First-principles data

When electrons in monazite-type SrSeO4 is calculated with r2SCAN + SOC, the thermopower at 300 K for a doping level of 1e+18 cm⁻³ is -415 μV/K, the thermopower at 300 K for a doping level of 1e+19 cm⁻³ is -223 μV/K and the thermopower at 300 K for a doping level of 1e+20 cm⁻³ is -75 μV/K. We ran HSE06 + SOC on holes in CuSnSbSe3 in P21/m and found that its thermopower at 300 K for a doping level of 1e+18 cm⁻³ is 495 μV/K, its thermopower at 300 K for a doping level of 1e+19 cm⁻³ is 299 μV/K, its thermopower at 300 K for a doping level of 1e+20 cm⁻³ is 123 μV/K and its thermopower at 300 K for a doping level of 1e+21 cm⁻³ is 40 μV/K. When electrons in CaSnF6 in R-3 is calculated with HSE06 + SOC, the thermopower at 300 K for a doping level of 1e+18 cm⁻³ is -449 μV/K, the thermopower at 300 K for a doping level of 1e+19 cm⁻³ is -255 μV/K, the thermopower at 300 K for a doping level of 1e+20 cm⁻³ is -94 μV/K and the thermopower at 300 K for a doping level of 1e+21 cm⁻³ is -22 μV/K. We ran r2SCAN + SOC on holes in CdGa2SnAs4 in I-42m (remark: The undoped crystal's own electrons and holes change the coefficient by 10 μV/K or more up to 10¹⁹ per cm³ at 600 K and up to 10¹⁹ at 900 K, and the second set's often at heavier doping and lower temperature too. Those values, of which some even have their sign reversed, hang on the gap, and on giving electrons and holes the same relaxation time. r2SCAN usually makes a gap too narrow. HSE06 gives these bands a gap of 0.57 eV) and found that its thermopower at 300 K for a doping level of 1e+18 cm⁻³ is 384 μV/K, its thermopower at 300 K for a doping level of 1e+19 cm⁻³ is 228 μV/K, its thermopower at 300 K for a doping level of 1e+20 cm⁻³ is 104 μV/K and its thermopower at 300 K for a doping level of 1e+21 cm⁻³ is 42 μV/K. We ran HSE06 + SOC on holes in kalsilite (KAlSiO4) in P63 and found that its thermopower at 300 K for a doping level of 1e+18 cm⁻³ is 693 μV/K, its thermopower at 300 K for a doping level of 1e+19 cm⁻³ is 496 μV/K, its thermopower at 300 K for a doping level of 1e+20 cm⁻³ is 305 μV/K and its thermopower at 300 K for a doping level of 1e+21 cm⁻³ is 152 μV/K. We ran HSE06 + SOC on electrons in Ca2MgSbN in P4/mmm and found that its thermopower at 300 K for a doping level of 1e+18 cm⁻³ is -27 μV/K, its thermopower at 300 K for a doping level of 1e+19 cm⁻³ is -132 μV/K and its thermopower at 300 K for a doping level of 1e+20 cm⁻³ is -28 μV/K. We ran r2SCAN + SOC on electrons in KC3O4N3 in C2/m (remark: The undoped crystal's own electrons and holes change the coefficient by 10 μV/K or more up to 10¹⁸ per cm³ at 900 K, and the second set's often at heavier doping and lower temperature too. Those values hang on the gap, and on giving electrons and holes the same relaxation time. r2SCAN usually makes a gap too narrow. HSE06 gives these bands a gap of 1.61 eV) and found that its thermopower at 300 K for a doping level of 1e+18 cm⁻³ is -588 μV/K, its thermopower at 300 K for a doping level of 1e+19 cm⁻³ is -390 μV/K, its thermopower at 300 K for a doping level of 1e+20 cm⁻³ is -203 μV/K and its thermopower at 300 K for a doping level of 1e+21 cm⁻³ is -67 μV/K. When holes in Cu3AsO4 in P-43m is calculated with r2SCAN + SOC (remark: The undoped crystal's own electrons and holes change the coefficient by 10 μV/K or more up to 10²¹ per cm³ at 300 K, up to 10²¹ at 600 K and up to 10²¹ at 900 K, and the second set's often at heavier doping and lower temperature too. Those values, of which some even have their sign reversed, hang on the overlap, and on giving electrons and holes the same relaxation time. r2SCAN can close a real gap. HSE06 gives these bands a gap of 0.36 eV), the thermopower at 300 K for a doping level of 1e+18 cm⁻³ is 7 μV/K, the thermopower at 300 K for a doping level of 1e+19 cm⁻³ is 7 μV/K, the thermopower at 300 K for a doping level of 1e+20 cm⁻³ is 8 μV/K and the thermopower at 300 K for a doping level of 1e+21 cm⁻³ is 13 μV/K. We ran HSE06 + SOC on electrons in Cs2PoBr6 in Fm-3m and found that its thermopower at 300 K for a doping level of 1e+18 cm⁻³ is -555 μV/K, its thermopower at 300 K for a doping level of 1e+19 cm⁻³ is -362 μV/K, its thermopower at 300 K for a doping level of 1e+20 cm⁻³ is -202 μV/K and its thermopower at 300 K for a doping level of 1e+21 cm⁻³ is -71 μV/K. When electrons in Sr2Sn3O8 in C2/m is calculated with HSE06 + SOC, the thermopower at 300 K for a doping level of 1e+18 cm⁻³ is -365 μV/K, the thermopower at 300 K for a doping level of 1e+19 cm⁻³ is -178 μV/K and the thermopower at 300 K for a doping level of 1e+20 cm⁻³ is -52 μV/K. We ran HSE06 + SOC on holes in MgHgSe2 in R3m and found that its thermopower at 300 K for a doping level of 1e+18 cm⁻³ is 437 μV/K, its thermopower at 300 K for a doping level of 1e+19 cm⁻³ is 250 μV/K, its thermopower at 300 K for a doping level of 1e+20 cm⁻³ is 118 μV/K and its thermopower at 300 K for a doping level of 1e+21 cm⁻³ is 39 μV/K. We ran HSE06 + SOC on electrons in Al2O3 in Pna21 and found that its thermopower at 300 K for a doping level of 1e+18 cm⁻³ is -370 μV/K, its thermopower at 300 K for a doping level of 1e+19 cm⁻³ is -182 μV/K and its thermopower at 300 K for a doping level of 1e+20 cm⁻³ is -54 μV/K. When holes in ZnTa2O6 in P42/mnm is calculated with r2SCAN + SOC, the thermopower at 300 K for a doping level of 1e+18 cm⁻³ is 584 μV/K, the thermopower at 300 K for a doping level of 1e+19 cm⁻³ is 387 μV/K, the thermopower at 300 K for a doping level of 1e+20 cm⁻³ is 200 μV/K and the thermopower at 300 K for a doping level of 1e+21 cm⁻³ is 80 μV/K. When holes in β-Sn2P2O7 in P-1 is calculated with r2SCAN + SOC (remark: The holes are so heavy that they may hop rather than move in bands, which the calculation assumes), the thermopower at 300 K for a doping level of 1e+18 cm⁻³ is 675 μV/K, the thermopower at 300 K for a doping level of 1e+19 cm⁻³ is 476 μV/K, the thermopower at 300 K for a doping level of 1e+20 cm⁻³ is 278 μV/K and the thermopower at 300 K for a doping level of 1e+21 cm⁻³ is 70 μV/K. When electrons in CaTi4O9 in P4/n is calculated with HSE06 + SOC, the thermopower at 300 K for a doping level of 1e+18 cm⁻³ is -611 μV/K, the thermopower at 300 K for a doping level of 1e+19 cm⁻³ is -413 μV/K, the thermopower at 300 K for a doping level of 1e+20 cm⁻³ is -219 μV/K and the thermopower at 300 K for a doping level of 1e+21 cm⁻³ is -51 μV/K. We ran r2SCAN + SOC on electrons in WSe2 in P63mc (remark: The undoped crystal's own electrons and holes change the coefficient by 10 μV/K or more up to 10¹⁸ per cm³ at 900 K, and the second set's often at heavier doping and lower temperature too. Those values hang on the gap, and on giving electrons and holes the same relaxation time. r2SCAN usually makes a gap too narrow. HSE06 gives these bands a gap of 1.46 eV) and found that its thermopower at 300 K for a doping level of 1e+18 cm⁻³ is -571 μV/K, its thermopower at 300 K for a doping level of 1e+19 cm⁻³ is -374 μV/K, its thermopower at 300 K for a doping level of 1e+20 cm⁻³ is -186 μV/K and its thermopower at 300 K for a doping level of 1e+21 cm⁻³ is -70 μV/K.